We ran PBEsol ΔSCF on r2SCAN geometries on C on Si's site next to P on Si's site in beta-Si3N4 in P63/m (charge +1, atom: P with 4 N at 1.55 to 1.69 Å, part of the defect) (remark: such values missed their lab check, which had only other elements) and found that its P 2p core-level shift with respect to P_Si in the +1 charge state is -1.00 eV. We ran r2SCAN+rVV10 on the reaction SiF4(g) → SiF3* + F* (dissociative adsorption) at the two atoms of one dimer (bare Si and bare Si) on otherwise Cl-passivated Si(001)-(2 × 1) surface (2.36 nm² surface cell) (remark: its k-points omit Γ, so the gap may be too wide) and found that its computed gap between the highest occupied and lowest unoccupied levels of the unreacted thin slab (surface states included) is 1.16 eV, its computed thin-slab band gap including surface states at the transition state is 1.71 eV and its computed E_gap (thin slab, incl. surface states, products adsorbed) is 1.84 eV. We ran DD-PBE0 on HSE06 geometries on iron on the aluminum site in alpha-Al2O3 (charge -2, spin 3/2, about C3 symmetry, nucleus: Al with 6 O at 1.77 to 2.03 Å, 3.1 Å from the atom with the most spin, mean of 3 alike) (remark: the isotropic part lacks core polarization) and found that its ²⁷Al isotropic hyperfine coupling constant is 0.60 MHz and its ²⁷Al anisotropic hyperfine constant b (A∥ = a + 2b) is 0.68 MHz. When the aqueous reaction H2O2 + Si(OH)2(SiH3)2 → H2O + Si(OH)2(SiH3)(OSiH3) (undissociated molecules at 1 mol/L in pure water, no explicit solvent) is calculated with LC-ωPBE-D3(BJ)/SMD//B3LYP-D4 (remark: checked against only a few measurements), the free energy of reaction ΔG_r (T = 25 °C) is -534.3 kJ/mol.